DFT results

According to r²SCAN, a nearest-neighbor H$_{\mathrm{i}}$–Ti$_{\mathrm{Si}}$ pair in β-Si$_{3}$N$_{4}$ (charge +1, C1 symmetry, local vibrational mode: the highest of 4, mainly a stretch of N-H) (remark: rough, as the stretch pulls hard on its neighbours) has a wave number within the harmonic approximation of 2521 cm^-1, a harmonic frequency with the defect's H replaced by D of 1851 cm^-1 and a ν̃_harm (¹⁴N → ¹⁵N at an N 1.07 Å from the defect H) of 2515 cm^-1.